Formula & Symmetry & Case & Functional & Remark & Result \\
\hline
a single Cu adatom at a B step (with a triangular microfacet) of Co(0001) & - & - & r²SCAN+rVV10 & this method missed its lab check on barriers & diffusion barrier for hops on the terrace above the step 0.053 eV; migration barrier along the step bottom, by hopping 0.247 eV; interlayer hopping barrier E_a, upper step edge → lower terrace 0.514 eV; step-edge (Ehrlich–Schwoebel) barrier for interlayer hopping, descent saddle minus terrace saddle 0.483 eV; push-out barrier for step descent, from the upper edge 0.131 eV; Ehrlich-Schwoebel (ES) barrier, exchange mechanism, as descent saddle minus terrace saddle 0.101 eV \\
H-terminated Si(111) (one H per top-layer Si atom) & - & O atom (in ClMoO2; bonded to Mo; one of 2 alike) of the adsorbed product of the step Si-H* + MoO2Cl2 → Si-MoO2Cl* + HCl, adsorption density 0.87 nm⁻² & HSE06 ΔSCF on r²SCAN+rVV10 geometries & not checked against measurements; the product may have lower forms; less sure, as electrons probably drifted into a level that the hole pulls down & O 1s XPS chemical shift referenced to the O atom bonded to Mo in the free MoO2Cl2 molecule -3.12 eV \\
InGaZnO4 (amorphous) & - & O atom (bonded to 1 In, 2 Ga and 1 Zn; 3.63 Å from the defect) at an O vacancy (charge 0; the missing O was bonded to 1 In, 1 Ga and 2 Zn; nearest metals Ga at 1.8 Å, In at 2.3 Å, Zn at 2.5 Å, Zn at 2.5 Å and Zn at 3.2 Å) & DFT-r2SCAN & such values missed their lab check; a learned potential made the glass & ¹⁷O quadrupolar coupling constant C_Q -1.21 MHz; EFG asymmetry parameter η 0.17 \\
the reaction SiHI* → SiH* + I* on Si/Ti-terminated C54-TiSi2(131) (axes a < b < c) & - & - & harmonic transition-state theory on r²SCAN+rVV10//rev-vdW-DF2 & the same calculation in rev-vdW-DF2 missed its lab check on barriers & log10 of the forward rate constant in s⁻¹ at 200 °C 11.7; log10 of the forward rate constant in s⁻¹ at 300 °C 11.8; log10 of the forward rate constant in s⁻¹ at 400 °C 11.9; base-10 logarithm of the per-site reverse rate constant in s⁻¹ at 300 °C and unit coverages 8.0 \\
a shorted capacitor of polar (Pca21) HfO2 (001) between Zr-ended ZrN(111) electrodes & - & 8 cation planes thick, rock-salt ZrN strained to fit the film, abrupt single-domain model, polarization counted from cubic fluorite & PBEsol with a finer k-mesh on r²SCAN+rVV10 geometries & the same calculation in HSE06 missed its lab check; the electrode is strained by up to 6.9% & Φ_n (P pointing away from the interface) 1.00 eV; n-type SBH (polarization into the interface) 0.58 eV; Φ_p (P pointing away from the interface) 3.34 eV; Schottky barrier for holes Φ_Bp (P toward the contact) 3.77 eV \\
H/Si(110) surface, H-covered everywhere but the reaction site & - & reaction SiH3CH3(g) → SiH2CH3* + H* (dissociative adsorption; SiH2CH3 goes to the Ge atom and H to the Si atom) at two bonded surface atoms (bare Si and bare Ge), surface cell area 1.25 nm² & transition-state theory on HSE06-D3(BJ)//r²SCAN+rVV10 with a CCSD(T) cluster correction & r2SCAN+rVV10 missed its lab check on barriers & log10 r (r in s⁻¹ per free site), from the gas phase at 1 Torr and 400 °C 0.3; log10 r (r in s⁻¹ per free site), from the gas phase at 1 Torr and 600 °C 0.6; log10 r (r in s⁻¹ per free site), from the gas phase at 1 Torr and 800 °C 0.9; log10 r (r in s⁻¹ per free site), from the gas phase at 1 Torr and 1000 °C 1.1; log₁₀ of the first-order rate constant for reaction from the adsorbed state, in s⁻¹, at 400 °C 8.1; log₁₀ of the first-order rate constant for reaction from the adsorbed state, in s⁻¹, at 600 °C 9.1 \\
Si–H bond scission by HF2⁻(aq) in the Si(OSiH3)(SiH3)2–H cluster representing the native oxide of Si & - & with 3 extra explicit water molecules and 1 M etchant, via an associative route & r²SCAN-D4/SMD//B3LYP-D4 & this method missed its lab check; no saddle was found, so a constrained structure stands in for it & first transition-state free energy referenced to the reactants at infinite separation (silicon–fluorine bond formation, 25 °C) 86.7 kJ/mol \\
gaseous VI & - & name: vanadium monoiodide & ωB97M-V//ωB97X-D3(BJ) & not checked against measurements; a ground state's spin is unsure; probably a little low, as the bonds to iodine come out too short & anion VDE 1.31 eV \\
anatase TiO2 & I41/amd & Al on Ti's site, charge 0, spin 1/2, about Cs symmetry, nucleus: Al with 6 O at 1.85 to 1.94 Å, part of the defect, 1.94 Å from the atom with the most spin & r²SCAN on HSE06 geometries & a lower, rearranged state exists & ²⁷Al nuclear quadrupole coupling constant (NQCC) 1.08 MHz; Voronoi spin population of the atom -0.007 electrons \\
SiH* → H* + Si* on F-precovered Ru(0001) (11.8 F/nm²) & - & 1.02 nm² surface supercell & rev-vdW-DF2 & not checked against measurements; an adsorbed state may be short-lived & reaction energy for separately adsorbed reactants and products 0.36 eV \\
gaseous Si(GeH3)(OMe)3 & - & name: (germyl)trimethoxysilane & ωB97M-V//ωB97X-D3(BJ) & - & O 2p component of the MO emptied upon vertical ionization 38 %; Ge 4p component of the MO emptied upon vertical ionization 30 %; H 1s component of the MO emptied upon vertical ionization 12 %; Si 3p component of the MO emptied upon vertical ionization 6 %; contribution from outside the free atoms' occupied shells to the orbital emptied by vertical ionisation 5 %; √⟨r²⟩ of the orbital emptied upon vertical ionization 2.1 Å \\
oxygen vacancy (V_O) close to the interface between amorphous SiO2 and amorphous InGaZnO4 & - & 1.3 Å into the amorphous InGaZnO4 from interface 1, total charge +2, reaction: H in the O vacancy + H on a nearby anion → the vacancy + H2 & r²SCAN + harmonic transition-state theory & one path at one site in one model; only H's modes are counted; no tunnelling; not checked against measurements & factor by which the forward reaction is faster with hydrogen than with deuterium at 125 °C 2.5; factor by which the forward reaction is faster with hydrogen than with deuterium at 400 °C 1.9; reverse H/D kinetic isotope effect at 125 °C 1.9; reverse H/D kinetic isotope effect at 400 °C 1.8 \\
the reaction Ta(CH2)(CH3)* → Ta(CH3)* + CH2* on Si-terminated TaSi2(10-12) & - & - & harmonic transition-state theory on rev-vdW-DF2 & this method missed its lab check on barriers & log10 of the forward rate constant in s⁻¹ at 200 °C 2.6; log10 of the forward rate constant in s⁻¹ at 300 °C 4.4; log10 of the forward rate constant in s⁻¹ at 400 °C 5.6 \\
beta-Si3N4 & - & As_Si, charge 0, spin 1/2, about Cs symmetry, nucleus: N with 3 Si at 1.72 to 1.74 Å, 4.52 Å from the atom with the most spin, mean of 2 alike & r²SCAN on HSE06 geometries & this charge is never the stable one & C_Q(¹⁴N) -2.08 MHz; Voronoi spin population of the atom 0.013 electrons \\
amorphous 3:2:1 indium-gallium-zinc oxide & - & O atom (bonded to 3 In; to 3 In and 1 Ga without the defect; 3.53 Å from the defect) at interstitial H (charge -1; as a hydroxyl; nearest metals In at 2.6 Å, In at 2.7 Å, In at 2.9 Å, In at 2.9 Å and Ga at 3.2 Å) & DFT-r2SCAN & such values missed their lab check; a learned potential made the glass; it may ionize in a larger cell; metals trap two of the electrons, and in HSE06 such forms are almost never as stable as charge +1 & ¹⁷O quadrupolar coupling constant C_Q -3.41 MHz; EFG asymmetry parameter η 0.72 \\
an isolated pair of neutral Zn and Ag atoms & - & lowest electronic state found, relative to the separate atoms & scalar-relativistic PBE0 & not checked against measurements & pair potential V(r) at r = 1.3 Å 40.41 eV; pair potential V(r) at r = 1.4 Å 25.54 eV; pair potential V(r) at r = 1.5 Å 16.09 eV; pair potential V(r) at r = 1.6 Å 10.03 eV; pair potential V(r) at r = 1.8 Å 3.612 eV; pair potential V(r) at r = 2 Å 0.969 eV \\